Simulation summary

crystal  symmetry  theory  V/N [Å^3/atom]
Au2TiGa  Fm-3m  DFT (r2SCAN)  16.6
TiMoSb4  Cm  DFT (r2SCAN)  22.0
Ta4NbRu  Cmmm  DFT (r2SCAN)  17.1
Sr10CoFe4Mo5O30  P1  r²SCAN+U  12.5
Sc4PtGa3  Pmm2  DFT (r2SCAN)  19.3
Hf4GaGe7  I-4m2  DFT (r2SCAN)  17.7
PbCdInCl5  C2/c  r²SCAN+rVV10  31.3
SrEu(CN2)I2  Cm  DFT (r2SCAN)  29.1
Pd4AuTe8  R-3m  r²SCAN+rVV10  26.5
C11H9N5O  P2_1  r²SCAN+rVV10  9.4
LiTlGeF6  P312  DFT (r2SCAN)  15.4
RbTl2USe4  P2/m  r²SCAN+rVV10  31.8
CsMn(PO4)2  C2/m  r²SCAN+U  15.1
L12 Ag3Au  Pm-3m  DFT (r2SCAN)  17.3
PuCI  C2/m  r²SCAN+rVV10  24.5
NbVCrMn  F-43m  DFT (r2SCAN)  13.7
Li2CaPaSe4  I-4m2  DFT (r2SCAN)  24.4
Li(NH3)2Cl  C2/c  r²SCAN+rVV10  10.4
NaSrYCl6  P-31c  r²SCAN+rVV10  28.4
In4SnS7  Pc  r²SCAN+rVV10  27.6
CaCuGa4  Cmcm  DFT (r2SCAN)  17.7
CaIr4Ga6  I-42m  DFT (r2SCAN)  18.0
CsRbHg2Cl6  C2/c  r²SCAN+rVV10  38.0
Rb2Pu2F7  Cmmm  DFT (r2SCAN)  19.9